[harmonic transition-state theory on rev-vdW-DF2] reaction RhCp(CO)2* + O* → Rh(CO)2* + cyclo[CH(O)CHCHCHCH]* on Rh(111) precovered with 10.2 O per nm², in-plane cell area 1.57 nm² (remark: this method missed its lab check on clean surfaces' barriers; the barrier may be far too high, as the path may not begin at the reactant's lowest pose; the layer rearranges into a higher form than its reference, and a lower one may exist; the barrier may be too low, as DFT didn't follow the whole path; only an estimate, as no saddle converged; may be too fast, as any rise to the separated fragments isn't counted): common logarithm of the rate constant of the forward reaction in s⁻¹ per site, at 200 °C and unit coverages = -19.1, common logarithm of the rate constant of the forward reaction in s⁻¹ per site, at 300 °C and unit coverages = -13.3, common logarithm of the rate constant of the forward reaction in s⁻¹ per site, at 400 °C and unit coverages = -9.2
[harmonic transition-state theory on rev-vdW-DF2] the reaction CH3C(CH)O* → CH3CCH* + O* on Si-terminated CoSi2(111) (remark: this method missed its lab check on barriers): log10 of the rate constant of the forward reaction in s⁻¹ at 200 °C = -0.9, log10 of the rate constant of the forward reaction in s⁻¹ at 300 °C = 1.5, log10 of the rate constant of the forward reaction in s⁻¹ at 400 °C = 3.1, base-10 logarithm of the per-site reverse rate constant in s⁻¹ at 300 °C and unit coverages = 2.8
[harmonic transition-state theory on RPBE//rev-vdW-DF2] CH3NH(ads) → CH3(ads) + NH(ads) on Ni(111): log10 of the rate constant of the forward reaction in s⁻¹ at 200 °C = 0.0, log10 of the rate constant of the forward reaction in s⁻¹ at 300 °C = 2.3, log10 of the rate constant of the forward reaction in s⁻¹ at 400 °C = 3.9, base-10 logarithm of the per-site reverse rate constant in s⁻¹ at 300 °C and unit coverages = -0.2
[harmonic transition-state theory on rev-vdW-DF2] the reaction MoH2(cyclo[C(CHCH3)CHCHCHCH])(EtCp)* → MoH2(EtCp)* + cyclo[C(CHCH3)CHCHCHCH]* on Mo(110) (remark: this method missed its lab check on barriers): log10 of the rate constant of the forward reaction in s⁻¹ at 200 °C = 10.4, log10 of the rate constant of the forward reaction in s⁻¹ at 300 °C = 10.9, log10 of the rate constant of the forward reaction in s⁻¹ at 400 °C = 11.2, base-10 logarithm of the per-site reverse rate constant in s⁻¹ at 300 °C and unit coverages = 7.9
[harmonic transition-state theory on r²SCAN+rVV10//rev-vdW-DF2] reaction Ir(MeCp)* → Ir(cyclo[C(CH2)CHCHCHCH])* + H* on Ir(211) (remark: the same calculation in rev-vdW-DF2 missed its lab check on barriers): log10 of the rate constant of the forward reaction in s⁻¹ at 200 °C = 7.9, log10 of the rate constant of the forward reaction in s⁻¹ at 300 °C = 8.7, log10 of the rate constant of the forward reaction in s⁻¹ at 400 °C = 9.2, base-10 logarithm of the per-site reverse rate constant in s⁻¹ at 300 °C and unit coverages = -0.9
[harmonic transition-state theory on optB88-vdW//rev-vdW-DF2] dissociation of adsorbed SiBrN(CH3)2 into adsorbed N(CH3)2 and SiBr on the Si-terminated C54 TiSi2(111) surface (remark: the same calculation in rev-vdW-DF2 missed its lab check on barriers): log10 of the rate constant of the forward reaction in s⁻¹ at 200 °C = 6.4, log10 of the rate constant of the forward reaction in s⁻¹ at 300 °C = 7.5, log10 of the rate constant of the forward reaction in s⁻¹ at 400 °C = 8.2
[harmonic transition-state theory on rev-vdW-DF2] reaction Ru(cyclo[C(C(CH3)2)CHCHC(CH3)CHCH])* → Ru* + cyclo[C(C(CH3)2)CHCHC(CH3)CHCH]* on Ru(10-11) (remark: this method missed its lab check on barriers): log10 of the rate constant of the forward reaction in s⁻¹ at 200 °C = -1.0, log10 of the rate constant of the forward reaction in s⁻¹ at 300 °C = 1.3, log10 of the rate constant of the forward reaction in s⁻¹ at 400 °C = 3.0, base-10 logarithm of the per-site reverse rate constant in s⁻¹ at 300 °C and unit coverages = -0.2
[harmonic transition-state theory on RPBE//rev-vdW-DF2] scission of surface-bound Ti(NH)Cl2 into surface-bound TiCl2 and NH on the N/Ti termination of TiN(100) (remark: the barrier may be too low, as DFT didn't follow the whole path): log10 of the rate constant of the forward reaction in s⁻¹ at 200 °C = -15.5, log10 of the rate constant of the forward reaction in s⁻¹ at 300 °C = -10.6, log10 of the rate constant of the forward reaction in s⁻¹ at 400 °C = -7.2, base-10 logarithm of the per-site reverse rate constant in s⁻¹ at 300 °C and unit coverages = 4.5
[harmonic transition-state theory on RPBE//rev-vdW-DF2] reaction 2 NH2* → NH3* + NH* on Hf/N-terminated HfN(100) (remark: the program warned about an electronic state): common logarithm of the rate constant of the forward reaction in s⁻¹ per site, at 200 °C and unit coverages = 6.5, common logarithm of the rate constant of the forward reaction in s⁻¹ per site, at 300 °C and unit coverages = 8.1, common logarithm of the rate constant of the forward reaction in s⁻¹ per site, at 400 °C and unit coverages = 9.2
[harmonic transition-state theory on RPBE//rev-vdW-DF2] loss of one N atom from adsorbed CH3C(CH)N to the surface, forming CH3CCH* and N*, on Si-terminated Mo3Si(110): log10 of the rate constant of the forward reaction in s⁻¹ at 200 °C = -1.0, log10 of the rate constant of the forward reaction in s⁻¹ at 300 °C = 1.5, log10 of the rate constant of the forward reaction in s⁻¹ at 400 °C = 3.3, base-10 logarithm of the per-site reverse rate constant in s⁻¹ at 300 °C and unit coverages = 6.9
[harmonic transition-state theory on r²SCAN+rVV10//rev-vdW-DF2] loss of one H atom from adsorbed (CH3)2NNH2 to the W(110) surface, leaving CH3N(CH2)NH2* and H* (remark: the same calculation in rev-vdW-DF2 missed its lab check on barriers): log10 of the rate constant of the forward reaction in s⁻¹ at 200 °C = 9.0, log10 of the rate constant of the forward reaction in s⁻¹ at 300 °C = 9.6, log10 of the rate constant of the forward reaction in s⁻¹ at 400 °C = 10.0, base-10 logarithm of the per-site reverse rate constant in s⁻¹ at 300 °C and unit coverages = -0.5, reactive sticking coefficient at 300 °C (log10) = 0.0
[harmonic transition-state theory on optB88-vdW//rev-vdW-DF2] loss of one H atom from adsorbed CCCH2O to the Cu(111) surface, leaving CCCHO* and H* (remark: the same calculation in rev-vdW-DF2 missed its lab check on barriers): log10 of the rate constant of the forward reaction in s⁻¹ at 200 °C = 2.6, log10 of the rate constant of the forward reaction in s⁻¹ at 300 °C = 4.4, log10 of the rate constant of the forward reaction in s⁻¹ at 400 °C = 5.8, base-10 logarithm of the per-site reverse rate constant in s⁻¹ at 300 °C and unit coverages = 4.4
[harmonic transition-state theory on optB88-vdW//rev-vdW-DF2] Ta(NH2)Br5* → Ta(NH2)Br4* + Br* on the N-terminated ε-TaN(10-11) surface (remark: the same calculation in rev-vdW-DF2 missed its lab check on barriers; no saddle, as the path falls straight to the products; a reactant or product has no intact minimum; further bonds break past the saddle): log10 of the rate constant of the forward reaction in s⁻¹ at 200 °C = 12.0, log10 of the rate constant of the forward reaction in s⁻¹ at 300 °C = 12.1, log10 of the rate constant of the forward reaction in s⁻¹ at 400 °C = 12.1
[harmonic transition-state theory on optB88-vdW//rev-vdW-DF2] the reaction MoO2Br2* → MoOBr2* + O* on Mo/N-terminated β-Mo2N(001) (remark: the same calculation in rev-vdW-DF2 missed its lab check on barriers; it probably has a faster way to split; further bonds break past the saddle): log10 of the rate constant of the forward reaction in s⁻¹ at 200 °C = -3.3, log10 of the rate constant of the forward reaction in s⁻¹ at 300 °C = -0.3, log10 of the rate constant of the forward reaction in s⁻¹ at 400 °C = 1.7, base-10 logarithm of the per-site reverse rate constant in s⁻¹ at 300 °C and unit coverages = 10.1, reactive sticking coefficient at 300 °C (log10) = 0.0
[harmonic transition-state theory on optB88-vdW//rev-vdW-DF2] reaction Ru(acac)* → Ru(CH3C(O)CC(CH3)O)* + H* on Al-terminated RuAl(100), acac: acetylacetonate (remark: the same calculation in rev-vdW-DF2 missed its lab check on barriers; the barrier may be too low, as DFT didn't follow the whole path): log10 of the rate constant of the forward reaction in s⁻¹ at 200 °C = 0.4, log10 of the rate constant of the forward reaction in s⁻¹ at 300 °C = 2.6, log10 of the rate constant of the forward reaction in s⁻¹ at 400 °C = 4.2, base-10 logarithm of the per-site reverse rate constant in s⁻¹ at 300 °C and unit coverages = 7.0
[harmonic transition-state theory on optB88-vdW//rev-vdW-DF2] *CH2CO + *O → *CHCO + *OH on Co(0001) (remark: the same calculation in rev-vdW-DF2 missed its lab check on barriers): common logarithm of the rate constant of the forward reaction in s⁻¹ per site, at 200 °C and unit coverages = 2.8, common logarithm of the rate constant of the forward reaction in s⁻¹ per site, at 300 °C and unit coverages = 4.6, common logarithm of the rate constant of the forward reaction in s⁻¹ per site, at 400 °C and unit coverages = 5.9, base-10 logarithm of the per-site reverse rate constant in s⁻¹ at 300 °C and unit coverages = 2.9
[harmonic transition-state theory on optB88-vdW//rev-vdW-DF2] reaction MoOCl4* + SiCl3* → MoOCl3* + SiCl4* on the Si-terminated tetragonal MoSi2(112) surface (remark: the same calculation in rev-vdW-DF2 missed its lab check on barriers; the surface itself rearranges; a lower path, on which other bonds change too, may exist; a much lower path may exist; further bonds break past the saddle): common logarithm of the rate constant of the forward reaction in s⁻¹ per site, at 200 °C and unit coverages = -6.4, common logarithm of the rate constant of the forward reaction in s⁻¹ per site, at 300 °C and unit coverages = -3.0, common logarithm of the rate constant of the forward reaction in s⁻¹ per site, at 400 °C and unit coverages = -0.6
[harmonic transition-state theory on rev-vdW-DF2] reaction Al(C2H5)2(Cp)* → Al(C2H5)2* + (Cp)* on Al-terminated θ-CuAl2(001) (remark: this method missed its lab check on barriers): log10 of the rate constant of the forward reaction in s⁻¹ at 200 °C = 10.7, log10 of the rate constant of the forward reaction in s⁻¹ at 300 °C = 11.1, log10 of the rate constant of the forward reaction in s⁻¹ at 400 °C = 11.5, base-10 logarithm of the per-site reverse rate constant in s⁻¹ at 300 °C and unit coverages = 6.3, reactive sticking coefficient at 300 °C (log10) = 0.0
[harmonic transition-state theory on rev-vdW-DF2] CH2CCCHCHC* → CHCCCHCHC* + H* on Al/Ir-terminated IrAl(110) (remark: this method missed its lab check on barriers): log10 of the rate constant of the forward reaction in s⁻¹ at 200 °C = 1.7, log10 of the rate constant of the forward reaction in s⁻¹ at 300 °C = 3.7, log10 of the rate constant of the forward reaction in s⁻¹ at 400 °C = 5.2, base-10 logarithm of the per-site reverse rate constant in s⁻¹ at 300 °C and unit coverages = 3.5